DFT results

formula; symmetry; method; remark; formation energy [eV per atom]
Ir3Se2Te4; C2/m; SevenNet-l3i5 (machine-learned potential); -; -0.3
Al3Au2HfPtZr2; Amm2; r2SCAN-L; doubtful: it includes the strain energy of another functional's geometry; -0.8
Nb2AuC; R3m; PET-OMat-S (machine-learned potential); -; -0.4
Ag3AuIn4O8 (silver gold indium oxide); R-3m; SevenNet-l3i5+D3(BJ) (machine-learned potential); -; -1.1